{"compound": "La₄VP₂Se", "space_group": "P2/m, no. 10", "method": "DFT-PBEsol", "remark": "not the ground state", "magnetization M [Bohr magnetons per atom]": 0.46}
{"compound": "CePd₂Zn₃", "space_group": "P6/mmm, no. 191", "system": "lattice fixed to that of CeFe₂Zn₃", "method": "DFT (LDA)", "mean density of states in a window of roughly ±0.4 eV centred on E_F [states/eV per atom]": 1.467, "maximum site-projected spin moment [Bohr magnetons]": 0.000}